Simulation summary

When an O atom (bonded to 3 In and 1 Ga; 3.86 Å from the defect) at an O vacancy holding one H (charge +1; as H on metal; the missing O was bonded to 4 In; nearest metals In at 2.0 Å, In at 2.3 Å, In at 2.6 Å, In at 2.6 Å and In at 3.5 Å) in amorphous multicomponent oxide with In, Ga and Zn cations in a mole ratio of 4:1:1 is calculated with DFT (r2SCAN) (remark: such values missed their lab check; a learned potential made the glass), the ¹⁷O quadrupolar coupling constant C_Q is -1.92 MHz and the ηQ is 0.78. We ran LAK on r2SCAN geometries on an O atom (bonded to 1 In and 2 Ga; 2.93 Å from the defect) at an O vacancy holding two H (charge 0; as two H on metals; the missing O was bonded to 3 Zn; nearest metals Zn at 1.6 Å, Zn at 2.1 Å, Zn at 2.3 Å, Zn at 3.1 Å and In at 3.7 Å) in a-InGaZnO₄ cooled at a rate of 270 × 10¹² K/s (remark: such values missed their lab check; a learned potential made the glass) and found that its ¹⁷O quadrupolar coupling constant C_Q is 4.40 MHz. We ran DFT (r2SCAN) on an O atom (bonded to 3 In and 1 Zn at 2.03 to 2.38 Å) in amorphous In-Ga-Zn oxide (In:Ga:Zn = 2:1:1) (defect-free, quenched sample 2) (remark: such values missed their lab check; a learned potential made the glass) and found that its ¹⁷O quadrupolar coupling constant C_Q is 1.96 MHz and its ηQ is 0.16. We ran HSE06 on r2SCAN geometries on an O atom (bonded to 3 In; to 4 In without the defect; 3.28 Å from the defect) at an O vacancy holding one H (charge -1; as H on metal; the missing O was bonded to 3 In and 1 Ga; nearest metals Ga at 2.3 Å, In at 2.3 Å, In at 2.4 Å, In at 2.5 Å and Zn at 3.1 Å) in amorphous multicomponent oxide with In, Ga and Zn cations in a mole ratio of 1:2:1 (remark: such values missed their lab check; a learned potential made the glass; it may ionize in a larger cell; metals trap two of the electrons, and in HSE06 such forms are almost never as stable as charge +1; includes a lasting rearrangement of the glass) and found that its ¹⁷O quadrupolar coupling constant C_Q is 2.70 MHz. When an O atom (bonded to 4 Zn; 3.98 Å from the defect) at an O vacancy (charge +2; the missing O was bonded to 1 In and 4 Zn; nearest metals Zn at 2.0 Å, Zn at 2.0 Å, In at 2.3 Å, Zn at 2.8 Å and Zn at 2.9 Å) in amorphous In-Zn-O with In:Zn = 1:3 is calculated with LAK on r2SCAN geometries (remark: such values missed their lab check; a learned potential made the glass), the ¹⁷O quadrupolar coupling constant C_Q is -3.66 MHz. When an O atom (bonded to 2 Ga and 1 Zn; 3.00 Å from the defect) at an O vacancy (charge 0; the missing O was bonded to 3 Ga; nearest metals Ga at 1.5 Å, Ga at 1.7 Å, Ga at 2.7 Å, Zn at 3.1 Å and Zn at 3.2 Å) in amorphous Ga-Zn-O with Ga:Zn = 1:1 is calculated with LAK on r2SCAN geometries (remark: such values missed their lab check; a learned potential made the glass), the ¹⁷O quadrupolar coupling constant C_Q is 4.42 MHz. We ran DFT (r2SCAN) on an O atom (bonded to 1 In, 1 Ga and 1 Zn; 2.81 Å from the defect) at interstitial H (charge -1; as H on metal; nearest metals Zn at 1.7 Å, In at 1.9 Å, Ga at 2.9 Å, Zn at 3.4 Å and Zn at 3.5 Å) in amorphous multicomponent oxide with In, Ga and Zn cations in a mole ratio of 1:1:2 (remark: such values missed their lab check; a learned potential made the glass; usually not the lowest form at this charge) and found that its ¹⁷O quadrupolar coupling constant C_Q is 4.63 MHz and its ηQ is 0.40. We ran LAK on r2SCAN geometries on an O atom (bonded to 2 In and 1 Zn at 1.96 to 2.05 Å) in amorphous multicomponent oxide with In, Ga and Zn cations in a mole ratio of 2:1:2 (non-defective cell, melt-quench realization 1) (remark: such values missed their lab check; a learned potential made the glass) and found that its ¹⁷O quadrupolar coupling constant C_Q is -3.66 MHz. When an O atom (bonded to 2 In and 2 Zn; 2.80 Å from the defect) at interstitial H (charge -1; as H on metal; nearest metals Zn at 1.7 Å, Zn at 1.8 Å, In at 2.4 Å, In at 3.2 Å and Ga at 3.2 Å) in amorphous multicomponent oxide with In, Ga and Zn cations in a mole ratio of 4:2:3 is calculated with HSE06 on r2SCAN geometries (remark: such values missed their lab check; a learned potential made the glass; usually not the lowest form at this charge; includes a lasting rearrangement of the glass), the ¹⁷O quadrupolar coupling constant C_Q is 2.89 MHz. We ran DFT (r2SCAN) on an O atom (bonded to 1 In, 1 Ga and 1 Zn; 1.59 Å from the defect) at interstitial H (charge +1; as a hydroxyl; nearest metals Zn at 2.5 Å, In at 2.6 Å, Ga at 2.7 Å, In at 2.8 Å and Zn at 2.9 Å) in amorphous In-Ga-Zn oxide (In:Ga:Zn = 1:1:4) (remark: such values missed their lab check; a learned potential made the glass) and found that its ¹⁷O quadrupolar coupling constant C_Q is -3.40 MHz and its ηQ is 0.89. We ran HSE06 on r2SCAN geometries on an O atom (bonded to 4 In; 3.25 Å from the defect) at an O vacancy holding one H (charge +1; as H on metal; the missing O was bonded to 2 In, 1 Ga and 1 Zn; nearest metals In at 2.1 Å, Zn at 2.2 Å, In at 2.2 Å, Ga at 2.4 Å and In at 3.6 Å) in amorphous multicomponent oxide with In, Ga and Zn cations in a mole ratio of 10:1:1 (remark: such values missed their lab check; a learned potential made the glass) and found that its ¹⁷O quadrupolar coupling constant C_Q is -3.17 MHz. When an O atom (bonded to 1 In, 1 Ga and 1 Zn at 1.81 to 2.09 Å) in amorphous In-Ga-Zn oxide (In:Ga:Zn = 1:3:2) (defect-free, quenched sample 7) is calculated with DFT (r2SCAN) (remark: such values missed their lab check; a learned potential made the glass), the ¹⁷O quadrupolar coupling constant C_Q is 5.12 MHz and the ηQ is 0.41.